According to r2SCAN+rVV10, monoclinic C10H10O4 (P21/c) has an electron DOS effective mass of 3.3 m_0, a conduction band effective density of states N_c at 300 K of 1.5e+20 cm^-3, a splitting between the lowest and second-lowest conduction bands of 0.06 eV, a hole effective mass of 5.9 m_0, a density-of-states mass m_d* for holes of 6.3 m_0 and a N_v at 300 K of 4e+20 cm^-3. According to r2SCAN+rVV10, orthorhombic NH3BH3 (Cmc21) has an electron DOS effective mass of 1.2 m_0, a conduction band effective density of states N_c at 300 K of 3.3e+19 cm^-3, a splitting between the lowest and second-lowest conduction bands of 1.46 eV, a hole effective mass of 2.3 m_0, a density-of-states mass m_d* for holes of 2.5 m_0 and a N_v at 300 K of 1e+20 cm^-3. According to r2SCAN+rVV10, triclinic C6H14ClEuN10O7 (P-1) has an electron DOS effective mass of 19 m_0, a conduction band effective density of states N_c at 300 K of 2e+21 cm^-3, an energy separation to the next conduction band of the same spin of 3.91 eV, a hole effective mass of 25 m_0, a density-of-states mass m_d* for holes of 11 m_0 and a N_v at 300 K of 8.6e+20 cm^-3. At the DFT (r2SCAN) level, monoclinic Ca2P2O7 (P21/c) shows an electron DOS effective mass of 0.52 m_0, a conduction band effective density of states N_c at 300 K of 9.5e+18 cm^-3, a splitting between the lowest and second-lowest conduction bands of 0.68 eV, a hole effective mass of 12 m_0, a density-of-states mass m_d* for holes of 13 m_0 and a N_v at 300 K of 1.2e+21 cm^-3. At the DFT (r2SCAN) level, MgCdTi2O6 (R3) shows an electron DOS effective mass of 12 m_0, a conduction band effective density of states N_c at 300 K of 1.1e+21 cm^-3, a splitting between the lowest and second-lowest conduction bands of 0.14 eV, a hole effective mass of 2.0 m_0, a density-of-states mass m_d* for holes of 2.9 m_0 and a N_v at 300 K of 1.2e+20 cm^-3. According to r2SCAN+rVV10, LiSrBrCl2 (P21/m) has an electron DOS effective mass of 0.41 m_0, a conduction band effective density of states N_c at 300 K of 6.6e+18 cm^-3, a splitting between the lowest and second-lowest conduction bands of 0.30 eV, a hole effective mass of 3.1 m_0, a density-of-states mass m_d* for holes of 3.4 m_0 and a N_v at 300 K of 1.6e+20 cm^-3. According to r2SCAN+rVV10, monoclinic C11H11BrO2S (Cc) has an electron DOS effective mass of 6.5 m_0, a conduction band effective density of states N_c at 300 K of 4.2e+20 cm^-3, a splitting between the lowest and second-lowest conduction bands of 0.00 eV, a hole effective mass of 6.4 m_0, a density-of-states mass m_d* for holes of 8.5 m_0 and a N_v at 300 K of 6.2e+20 cm^-3. According to DFT (r2SCAN), orthorhombic barium magnesium tantalum nitride BaMgTaN3 (Cmcm) has an electron DOS effective mass of 0.66 m_0, a conduction band effective density of states N_c at 300 K of 1.3e+19 cm^-3, a splitting between the lowest and second-lowest conduction bands of 1.05 eV, a hole effective mass of 0.75 m_0, a density-of-states mass m_d* for holes of 3.0 m_0 and a N_v at 300 K of 1.3e+20 cm^-3. According to DFT (r2SCAN), monoclinic Mg2VO3(PO4) (Cm) has an electron DOS effective mass of 12 m_0, a conduction band effective density of states N_c at 300 K of 1e+21 cm^-3, a splitting between the lowest and second-lowest conduction bands of 0.08 eV, a hole effective mass of 5.8 m_0, a density-of-states mass m_d* for holes of 7.5 m_0 and a N_v at 300 K of 5.1e+20 cm^-3. At the DFT (r2SCAN) level, PtAuF6 (C2/c) shows an electron DOS effective mass of 13 m_0, a conduction band effective density of states N_c at 300 K of 1.2e+21 cm^-3, an energy separation to the next conduction band of the same spin of 0.00 eV, an exchange splitting between the conduction band minima of the two spin channels of 1.78 eV, a hole effective mass of 3.6 m_0 and a density-of-states mass m_d* for holes of 4.2 m_0. At the r2SCAN+rVV10 level, tetragonal C10H6Cl6N2Zn (P-4b2) shows an electron DOS effective mass of 2.3 m_0, a conduction band effective density of states N_c at 300 K of 8.9e+19 cm^-3, a splitting between the lowest and second-lowest conduction bands of 0.00 eV, a hole effective mass of 2.8 m_0, a density-of-states mass m_d* for holes of 6.7 m_0 and a N_v at 300 K of 4.3e+20 cm^-3. According to DFT (r2SCAN), orthorhombic Ca4N2Te (Cmcm) has an electron DOS effective mass of 0.59 m_0, a conduction band effective density of states N_c at 300 K of 1.1e+19 cm^-3, a splitting between the lowest and second-lowest conduction bands of 0.09 eV, a hole effective mass of 1.6 m_0, a density-of-states mass m_d* for holes of 2.6 m_0 and a N_v at 300 K of 1e+20 cm^-3. According to r2SCAN+rVV10, trigonal sodium calcium rhodium chloride NaCaRhCl6 (P-31c) has an electron DOS effective mass of 14 m_0, a conduction band effective density of states N_c at 300 K of 1.3e+21 cm^-3, a splitting between the lowest and second-lowest conduction bands of 0.00 eV, a hole effective mass of 5.2 m_0, a density-of-states mass m_d* for holes of 14 m_0 and a N_v at 300 K of 1.3e+21 cm^-3. According to r2SCAN+U, triclinic NiP3O9 (P-1) has an electron DOS effective mass of 24 m_0, a conduction band effective density of states N_c at 300 K of 2.9e+21 cm^-3, an energy separation to the next conduction band of the same spin of 0.02 eV, a hole effective mass of 21 m_0, a density-of-states mass m_d* for holes of 9.7 m_0 and a N_v at 300 K of 7.6e+20 cm^-3. According to DFT (r2SCAN), SrThV2O8 (I-4m2) has an electron DOS effective mass of 1.3 m_0, a conduction band effective density of states N_c at 300 K of 3.9e+19 cm^-3, a splitting between the lowest and second-lowest conduction bands of 0.49 eV, a hole effective mass of 3.7 m_0, a density-of-states mass m_d* for holes of 8.8 m_0 and a N_v at 300 K of 6.6e+20 cm^-3. At the DFT (r2SCAN) level, trigonal CsGd(SeO4)2 (P-3) shows an electron DOS effective mass of 0.92 m_0, a conduction band effective density of states N_c at 300 K of 2.2e+19 cm^-3, an energy separation to the next conduction band of the same spin of 0.07 eV, an exchange splitting between the conduction band minima of the two spin channels of 0.09 eV, a hole effective mass of 9.4 m_0 and a density-of-states mass m_d* for holes of 16 m_0. According to DFT (r2SCAN), BaZn2(BO3)2 (P-1) has an electron DOS effective mass of 0.51 m_0, a conduction band effective density of states N_c at 300 K of 9.2e+18 cm^-3, a splitting between the lowest and second-lowest conduction bands of 2.26 eV, a hole effective mass of 3.8 m_0, a density-of-states mass m_d* for holes of 7.1 m_0 and a N_v at 300 K of 4.7e+20 cm^-3. According to r2SCAN+rVV10, triclinic C8H17NSSi (P-1) has an electron DOS effective mass of 3.9 m_0, a conduction band effective density of states N_c at 300 K of 2e+20 cm^-3, a splitting between the lowest and second-lowest conduction bands of 0.23 eV, a hole effective mass of 17 m_0, a density-of-states mass m_d* for holes of 9.4 m_0 and a N_v at 300 K of 7.3e+20 cm^-3. At the r2SCAN+U level, rhombohedral cesium uranium bromide CsUBr6 (R-3m) shows an electron DOS effective mass of 7.5 m_0, a conduction band effective density of states N_c at 300 K of 5.1e+20 cm^-3, an energy separation to the next conduction band of the same spin of 0.00 eV, a hole effective mass of 2.6 m_0, a density-of-states mass m_d* for holes of 6.3 m_0 and a N_v at 300 K of 3.9e+20 cm^-3. At the r2SCAN+U level, cubic Mn-I boracite (Mn3B7O13I) shows an electron DOS effective mass of 13 m_0, a conduction band effective density of states N_c at 300 K of 1.2e+21 cm^-3, an energy separation to the next conduction band of the same spin of 0.00 eV, a hole effective mass of 21 m_0, a density-of-states mass m_d* for holes of 15 m_0 and a N_v at 300 K of 1.5e+21 cm^-3. According to DFT (r2SCAN), tetragonal Li2Sc2NiPdPb2 (P-4m2) has an electron DOS effective mass of 1.2 m_0, a conduction band effective density of states N_c at 300 K of 3.3e+19 cm^-3, a splitting between the lowest and second-lowest conduction bands of 0.21 eV, a hole effective mass of 0.36 m_0, a density-of-states mass m_d* for holes of 1.6 m_0 and a N_v at 300 K of 5.3e+19 cm^-3. At the r2SCAN+U level, La3Al2TiO9 (C2/m) shows an electron DOS effective mass of 0.64 m_0, a conduction band effective density of states N_c at 300 K of 1.3e+19 cm^-3, an energy separation to the next conduction band of the same spin of 0.03 eV, a hole effective mass of 10 m_0, a density-of-states mass m_d* for holes of 6.0 m_0 and a N_v at 300 K of 3.6e+20 cm^-3. At the DFT (r2SCAN) level, CsPtH2F8 (P-1) shows an electron DOS effective mass of 24 m_0, a conduction band effective density of states N_c at 300 K of 3e+21 cm^-3, an energy separation to the next conduction band of the same spin of 2.94 eV, a hole effective mass of 8.4 m_0, a density-of-states mass m_d* for holes of 8.4 m_0 and a N_v at 300 K of 6.2e+20 cm^-3. According to r2SCAN+rVV10, monoclinic C20H22O6 (C2) has an electron DOS effective mass of 2.1 m_0, a conduction band effective density of states N_c at 300 K of 7.5e+19 cm^-3, a splitting between the lowest and second-lowest conduction bands of 0.35 eV, a density-of-states mass m_d* for holes of 27 m_0, a N_v at 300 K of 3.5e+21 cm^-3 and a splitting of the top two valence bands of 0.02 eV.